r2SCAN+D3(BJ) predicts that In₃CuLa₄ (space group Pmm2) (under uniaxial strain of +1% in the [010] direction, other dimensions fixed) has an electronic DOS in a window of about ±0.2 eV centered on the Fermi energy of 0.812 states/eV per atom, a total energy per atom referenced to zero strain of 0.648 meV/atom and a uniaxial tensile stress (negative in compression) of 0.685 GPa.
DFT-LDA predicts that Pt₂TaSSe₅ (space group P3m1) (at p = 2 GPa) has an electronic DOS in a window of about ±0.2 eV centered on the Fermi energy of 0.323 states/eV per atom.
optB88-vdW gives HfSc₂MgN₄ (space group P2/m) (ε_[100] = +2%, uniaxial) an electronic DOS in a window of about ±0.2 eV centered on the Fermi energy of 0.032 states/eV per atom.
r2SCAN meta-GGA gives GaCuPdIr (space group F4̄3m) ((001) plane strained biaxially by +1%) an electronic DOS in a window of about ±0.2 eV centered on the Fermi energy of 0.333 states/eV per atom, a mean magnitude of the group velocity on the Fermi surface of 5.953 10⁵ m/s, a total energy per atom referenced to zero strain of 1.562 meV/atom and a mean in-plane stress σ_∥ (positive = tensile) of 1.959 GPa.
r2SCAN meta-GGA predicts that AlB₃P₂Sb₂ (space group Cmm2) (at p = 12 GPa) has an electronic DOS in a window of about ±0.2 eV centered on the Fermi energy of 0.035 states/eV per atom.
DFT-LDA predicts that ZrTe (space group P-6m2) has an electronic DOS in a window of about ±0.2 eV centered on the Fermi energy of 0.149 states/eV per atom.
LDA (VWN) gives HfCuPtPd (space group Pmmm) an electronic DOS in a window of about ±0.2 eV centered on the Fermi energy of 0.832 states/eV per atom and a mean magnitude of the group velocity on the Fermi surface of 2.962 10⁵ m/s.
mBEEF gives InGa₂NSb₂ (space group Imm2) an electronic DOS in a window of about ±0.2 eV centered on the Fermi energy of 0.071 states/eV per atom.
DFT (PBEsol) predicts that MoTi₂Nb₂Ta (space group Cmmm) has an electronic DOS in a window of about ±0.2 eV centered on the Fermi energy of 1.487 states/eV per atom, a G_H of 45.17 GPa, a modulus of elasticity (Hill average) of 124.5 GPa, a Hill-averaged Poisson ratio of 0.378, a longitudinal acoustic velocity (polycrystalline average) of 4.992 km s⁻¹ and a S-wave velocity of the polycrystalline material of 2.215 km s⁻¹.
r2SCAN meta-GGA gives Al₅Pt₄Rh (space group P4/mmm) (at the lattice parameters of RhNi₄Al₅) an electronic DOS in a window of about ±0.2 eV centered on the Fermi energy of 0.355 states/eV per atom.
DFT-LDA gives Hf2Pt3 (space group I4/mmm) an electronic DOS in a window of about ±0.2 eV centered on the Fermi energy of 0.440 states/eV per atom.
WC+SOC predicts that Al₃ZnSc₂ (space group R3̄m) has an electronic DOS in a window of about ±0.2 eV centered on the Fermi energy of 0.744 states/eV per atom.
SCAN predicts that HfN (space group P6₃/mmc) has an electronic DOS in a window of about ±0.2 eV centered on the Fermi energy of 0.249 states/eV per atom and a mean magnitude of the group velocity on the Fermi surface of 5.419 10⁵ m/s.
TM predicts that VNbN2 (space group Pmm2) (on the lattice of TaNbN2) has an electronic DOS in a window of about ±0.2 eV centered on the Fermi energy of 0.118 states/eV per atom.
WC predicts that Ru₃Si₂ (space group P3̄m1) has an electronic DOS in a window of about ±0.2 eV centered on the Fermi energy of 1.046 states/eV per atom.
HSE12s gives Sn₂GeSi (space group P3m1) ((112̄0) plane strained biaxially by -0.75%) an electronic DOS in a window of about ±0.2 eV centered on the Fermi energy of 0.150 states/eV per atom and a mean magnitude of the group velocity on the Fermi surface of 4.353 10⁵ m/s.